DFT results

| compound | space group | system | theory | remark | mean Fermi velocity vF [×10⁵ m/s] |
|---|---|---|---|---|---|
| Sn3 Ti2 | Cmce, #64 | r²SCAN geometry, a < c < b setting | LAK | - | 3.64 |
| Ni7 Zr2 | C2/m, #12 | r²SCAN geometry, a < c < b setting | LAK | - | 2.85 |
| S1 Sn3 Zr5 | P6₃/mcm, #193 | after r2SCAN structural relaxation | DFT (PBEsol) | - | 3.65 |
| Be12 Co1 | I4/mmm, #139 | after r2SCAN structural relaxation | HSE06 hybrid DFT | - | 6.83 |
| L12 Pt₃Sn | - | after r2SCAN structural relaxation | r2SCAN meta-GGA | the lattice has imaginary phonons at 295 K in one or more functionals | 3.61 |
| NaTl-type LiZn | Fd-3m | r2SCAN structure | HSE06 hybrid DFT | - | 12.4 |
| Pt1 Te1 | R3̄m, #166 | after r2SCAN structural relaxation | HSE06 hybrid DFT | without dispersion, so weakly bound layers or chains may lie too far apart | 9.75 |
| Cu4 Hf3 Si2 | P6̄2m, #189 | after r2SCAN structural relaxation | r2SCAN meta-GGA | - | 3.40 |
| As2 Ba1 Pd2 | I4/mmm, #139 | after r2SCAN structural relaxation | r2SCAN+SOC | - | 6.24 |
| In2 La1 Pd1 | Cmcm, #63 | r²SCAN geometry, a < c < b setting | HSE06 hybrid DFT | - | 4.50 |
| Ir1 Si1 Ta1 | Pnma, #62 | r2SCAN-relaxed structure, b < a < c | HSE06 hybrid DFT | - | 4.28 |
| C4 Os1 Sc3 | C2/m, #12 | crystal structure from r²SCAN, cell edges b, c, a in order of increasing length | r2SCAN+SOC | - | 4.43 |
| Ag2 Y1 | I4/mmm, #139 | after r2SCAN structural relaxation | r2SCAN+SOC | - | 7.04 |
| Ga2 Ta3 | P4/mbm, #127 | after r2SCAN structural relaxation | DFT (PBEsol) | - | 5.54 |
| Al2 Ba3 Sn2 | Immm, #71 | r2SCAN-optimized geometry with lattice parameters a < b < c | DFT (PBEsol) | - | 3.81 |
| P1 Pt1 Y1 | P6̄m2, #187 | after r2SCAN structural relaxation | r2SCAN meta-GGA | - | 6.49 |